Calculated properties

formula  symmetry  system  functional  remark  result
4H-SiC  -  Cl–H complex (Cl_C–H_i), on the quasi-cubic site of C, net spin 1 μB at charge +1 and 0 μB at charge 0, in a metastable form at charge 0  HSE06 hybrid DFT  depends on the cell's size; such values missed their lab check  Franck–Condon shift dFC in charge state +1, from the geometry of charge state 0 0.48 eV; Huang–Rhys factor S for relaxation in charge state +1 from the geometry of charge state 0 8.5; effective harmonic phonon energy of the q = +1 potential energy curve in the +1/0 configuration coordinate diagram 50 meV; Franck–Condon shift dFC in charge state 0, from the geometry of charge state +1 0.32 eV; Huang–Rhys factor S for relaxation in charge state 0 from the geometry of charge state +1 5.3; effective harmonic phonon energy of the q = 0 potential energy curve in the +1/0 configuration coordinate diagram 50 meV
β-Si3N4  -  Tc atom occupying a Si lattice site (TcSi), net spin 0 μB at charge -1 and 1 μB at charge -2  HISS  such values missed their lab check  Franck–Condon shift dFC in charge state -1, from the geometry of charge state -2 0.96 eV; Huang–Rhys factor S for relaxation in charge state -1 from the geometry of charge state -2 22; effective harmonic phonon energy of the q = -1 potential energy curve in the -1/-2 configuration coordinate diagram 37 meV; Franck–Condon shift dFC in charge state -2, from the geometry of charge state -1 0.82 eV; Huang–Rhys factor S for relaxation in charge state -2 from the geometry of charge state -1 19; effective harmonic phonon energy of the q = -2 potential energy curve in the -1/-2 configuration coordinate diagram 35 meV
monoclinic HfO2  -  S–H complex (S_O–H_i), on the O site with 3 Hf neighbours at a mean 2.08 Å, net spin 0 μB at charge +1 and 1 μB at charge 0  HISS  one charge is never the lowest (negative U); such values missed their lab check  Franck–Condon shift dFC in charge state +1, from the geometry of charge state 0 1.07 eV; Huang–Rhys factor S for relaxation in charge state +1 from the geometry of charge state 0 28; effective harmonic phonon energy of the q = +1 potential energy curve in the +1/0 configuration coordinate diagram 32 meV; effective harmonic phonon energy of the q = 0 potential energy curve in the +1/0 configuration coordinate diagram 29 meV
low quartz (SiO2)  -  oxygen divacancy (VO–VO), net spin 1 μB at charge +1 and 0 μB at charge 0, in a metastable form at charge 0  HISS  one charge is never the lowest (negative U); such values missed their lab check  Franck–Condon shift dFC in charge state +1, from the geometry of charge state 0 1.35 eV; Huang–Rhys factor S for relaxation in charge state +1 from the geometry of charge state 0 30; effective harmonic phonon energy of the q = +1 potential energy curve in the +1/0 configuration coordinate diagram 38 meV; Franck–Condon shift dFC in charge state 0, from the geometry of charge state +1 1.37 eV; Huang–Rhys factor S for relaxation in charge state 0 from the geometry of charge state +1 27; effective harmonic phonon energy of the q = 0 potential energy curve in the +1/0 configuration coordinate diagram 43 meV
monoclinic ZrO2  -  Pd atom occupying a Zr lattice site (PdZr), net spin 1 μB at charge +1 and 0 μB at charge 0  r2SCAN meta-GGA  the same atoms are lower as another defect; from an extrapolated curve; such values missed their lab check  Franck–Condon shift dFC in charge state +1, from the geometry of charge state 0 0.71 eV; Huang–Rhys factor S for relaxation in charge state +1 from the geometry of charge state 0 18
c-BN  -  Cr atom occupying a B lattice site (CrB), net spin 4 μB at charge -1 and 5 μB at charge -2  HISS  such values missed their lab check  Franck–Condon shift dFC in charge state -1, from the geometry of charge state -2 0.47 eV; Huang–Rhys factor S for relaxation in charge state -1 from the geometry of charge state -2 3.8; effective harmonic phonon energy of the q = -1 potential energy curve in the -1/-2 configuration coordinate diagram 111 meV; Franck–Condon shift dFC in charge state -2, from the geometry of charge state -1 0.47 eV; Huang–Rhys factor S for relaxation in charge state -2 from the geometry of charge state -1 3.8; effective harmonic phonon energy of the q = -2 potential energy curve in the -1/-2 configuration coordinate diagram 110 meV
diamond (C)  -  Mg–H complex (Mg_C–H_i), net spin 2 μB at charge +1 and 1 μB at charge 0  r2SCAN meta-GGA  from an extrapolated curve; such values missed their lab check  Franck–Condon shift dFC in charge state 0, from the geometry of charge state +1 0.10 eV; Huang–Rhys factor S for relaxation in charge state 0 from the geometry of charge state +1 1.6
bixbyite In2O3  Ia-3  Te atom occupying an O lattice site (TeO), net spin 1 μB at charge +1 and 0 μB at charge 0  r2SCAN meta-GGA  one charge is never the lowest (negative U); such values missed their lab check  Franck–Condon shift dFC in charge state +1, from the geometry of charge state 0 0.85 eV; Huang–Rhys factor S for relaxation in charge state +1 from the geometry of charge state 0 52; effective harmonic phonon energy of the q = +1 potential energy curve in the +1/0 configuration coordinate diagram 13 meV; effective harmonic phonon energy of the q = 0 potential energy curve in the +1/0 configuration coordinate diagram 13 meV